First-principles data

ABW-type LiZnPO4·H2O by r2SCAN -> electrons per atom (filled shells, Zn 3d) 9.9, band centre from the valence band top (filled shells, Zn 3d) -3.84 eV, electrons per atom (filled shells, H 1s) 0.3, band centre from the valence band top (filled shells, H 1s) -6.47 eV, electrons per atom (filled shells, P 3p) 1.0, band centre from the valence band top (filled shells, P 3p) -4.97 eV
Ac3NiGa2O9 [P-3m1] by r²SCAN+U -> electrons per atom (filled shells, Ni 3d) 8.1, band centre from the Fermi level (filled shells, Ni 3d) -3.53 eV, electrons per atom (filled shells, Ga 4s) 0.4, band centre from the Fermi level (filled shells, Ga 4s) -6.66 eV, electrons per atom (filled shells, Ga 4p) 0.7, band centre from the Fermi level (filled shells, Ga 4p) -4.50 eV
Y2Ir3Si [R-3m] by r2SCAN -> electrons per atom (filled shells, Y 4d) 2.1, band centre from the Fermi level (filled shells, Y 4d) -2.94 eV, electrons per atom (filled shells, Ir 5d) 8.0, band centre from the Fermi level (filled shells, Ir 5d) -2.95 eV, electrons per atom (filled shells, Si 3p) 2.8, band centre from the Fermi level (filled shells, Si 3p) -4.42 eV
GaCuBaF6 [No. 5] by r2SCAN -> electrons per atom (filled shells, Ga 4p) 0.6, band centre from the valence band top (filled shells, Ga 4p) -7.30 eV, electrons per atom (filled shells, F 2p) 5.6, band centre from the valence band top (filled shells, F 2p) -5.96 eV
Bi2TeI [No. 166] by r²SCAN+rVV10 -> electrons per atom (filled shells, Bi 6s) 1.9, band centre from the valence band top (filled shells, Bi 6s) -10.91 eV, electrons per atom (filled shells, Bi 6p) 2.8, electrons per atom (filled shells, Te 5s) 1.9, band centre from the valence band top (filled shells, Te 5s) -11.62 eV, electrons per atom (filled shells, Te 5p) 4.3
NpAc3N4 [No. 31] by r2SCAN -> electrons per atom (filled shells, Np 5f) 4.0, band centre from the Fermi level (filled shells, Np 5f) -0.61 eV, electrons per atom (filled shells, N 2p) 3.8, band centre from the Fermi level (filled shells, N 2p) -2.86 eV
AuPtMg2Sr [No. 107] by r2SCAN -> electrons per atom (filled shells, Pt 5d) 9.5, band centre from the Fermi level (filled shells, Pt 5d) -3.01 eV, electrons per atom (filled shells, Au 5d) 9.8, band centre from the Fermi level (filled shells, Au 5d) -5.03 eV
Ba3Sc2Cr2As2O5 [I4/mmm] by r2SCAN -> electrons per atom (filled shells, As 4s) 1.7, band centre from the Fermi level (filled shells, As 4s) -10.63 eV, electrons per atom (filled shells, As 4p) 4.2, band centre from the Fermi level (filled shells, As 4p) -2.64 eV, electrons per atom (filled shells, O 2p) 5.1, band centre from the Fermi level (filled shells, O 2p) -3.57 eV
Ag2F5 [No. 15] by r2SCAN -> electrons per atom (filled shells, Ag 4d) 9.1, band centre from the Fermi level (filled shells, Ag 4d) -3.21 eV, electrons per atom (filled shells, F 2p) 5.6, band centre from the Fermi level (filled shells, F 2p) -3.44 eV
CrSc6Sb2 [No. 189] by r2SCAN -> electrons per atom (filled shells, Sc 3d) 1.9, band centre from the Fermi level (filled shells, Sc 3d) -1.37 eV, electrons per atom (filled shells, Cr 3d) 5.1, band centre from the Fermi level (filled shells, Cr 3d) -1.72 eV, electrons per atom (filled shells, Sb 5s) 1.6, band centre from the Fermi level (filled shells, Sb 5s) -10.01 eV
NpYK2Se4 [No. 10] by r²SCAN+rVV10 -> electrons per atom (filled shells, Se 4p) 4.8, band centre from the valence band top (filled shells, Se 4p) -2.98 eV
Cr2RbCl6 [No. 162] by r²SCAN+U+rVV10 -> electrons per atom (filled shells, Rb 4p) 6.0, band centre from the valence band top (filled shells, Rb 4p) -11.08 eV, electrons per atom (filled shells, Cr 3d) 4.5, band centre from the valence band top (filled shells, Cr 3d) -3.43 eV, electrons per atom (filled shells, Cl 3p) 5.5, band centre from the valence band top (filled shells, Cl 3p) -4.24 eV
Ga4CuPtSc2 [No. 38] by r2SCAN -> electrons per atom (filled shells, Sc 3d) 1.9, band centre from the Fermi level (filled shells, Sc 3d) -2.18 eV, electrons per atom (filled shells, Pt 5d) 8.9, band centre from the Fermi level (filled shells, Pt 5d) -4.20 eV, electrons per atom (filled shells, Cu 3d) 9.6, band centre from the Fermi level (filled shells, Cu 3d) -3.78 eV
Mg2Zr2Pd3 [R3m] by r2SCAN -> electrons per atom (filled shells, Zr 4d) 3.1, band centre from the Fermi level (filled shells, Zr 4d) -2.29 eV, electrons per atom (filled shells, Pd 4d) 9.3, band centre from the Fermi level (filled shells, Pd 4d) -3.92 eV
CdGeP2O8 [No. 12] by r2SCAN -> electrons per atom (filled shells, Cd 4d) 10, band centre from the valence band top (filled shells, Cd 4d) -6.34 eV, electrons per atom (filled shells, Ge 4s) 0.6, band centre from the valence band top (filled shells, Ge 4s) -10.00 eV, electrons per atom (filled shells, Ge 4p) 1.0, band centre from the valence band top (filled shells, Ge 4p) -6.97 eV
Ce2Cs2Se5 [No. 64] by r²SCAN+rVV10 -> electrons per atom (filled shells, Cs 5p) 6.0, band centre from the valence band top (filled shells, Cs 5p) -8.37 eV, electrons per atom (filled shells, Ce 5d) 2.1, electrons per atom (filled shells, Ce 4f) 1.1, band centre from the valence band top (filled shells, Ce 4f) -0.90 eV, electrons per atom (filled shells, Se 4p) 4.6